Simulation summary

formula & theory & length of the new tungsten–phosphorus bond in the first reaction product [Å] & Mayer bond order of the first product's new tungsten–phosphorus bond & W Hirshfeld charge (first product) [e] & r(H-H) for the newly formed bond in product 2 [Å] & Mayer bond order of the newly formed hydrogen–hydrogen bond in the second product \\
\hline
the gas-phase protolysis WH2Cp2 + PH3 → WH(PH2)Cp2 + H2 & ωB97X-D3(BJ) & 2.52 & 0.98 & 0.21 & 0.76 & 1.00 \\